Q: What does r²SCAN+SOC give for GaTh (No. 63) (same cell size and shape as ThAl)?
A: The density of states within about 0.2 eV of the Fermi level is 0.900 states/eV per atom and the mean Fermi velocity is 3.546 10⁵ m/s.

Q: What does r²SCAN+rVV10 give for W2GeSi3 (Cm) (+2% uniaxial strain along [001], other dimensions held)?
A: The density of states within about 0.2 eV of the Fermi level is 0.090 states/eV per atom.

Q: What does revPBE give for ClHNi₄ (No. 10)?
A: The density of states within about 0.2 eV of the Fermi level is 1.170 states/eV per atom, the spin polarisation near the Fermi level is -75.31 % and the largest spin moment on one atom is 0.574 μB.

Q: What does PBE give for NbY (No. 8) (uniaxial strain ε = -1% along [100])?
A: The density of states within about 0.2 eV of the Fermi level is 1.310 states/eV per atom, the energy relative to the unstrained cell is 0.344 meV/atom and the uniaxial stress, positive in tension is -0.532 GPa.